Simulation summary

zinc-blende gallium mononitride (F4̄3m), +2.25% uniaxial strain along [001], other dimensions held
functional: Tersoff (force field)
energy relative to the unstrained cell: 5.047 meV/atom
uniaxial stress, positive in tension: 6.245 GPa

GaBN₂ (P6̄m2)
functional: rSCAN
remark: doubtful
hole mass (harmonic mean over directions): 0.513 m_e

Mg₂PdZn (P4/mmm), -2% uniaxial strain along [110]
functional: r²SCAN
remark: doubtful
mean Fermi velocity: 9.669 10⁵ m/s

Zr₂MoN₃ (Immm)
functional: SevenNet-l3i5 (machine-learned potential)
formation energy: -1.20 eV/atom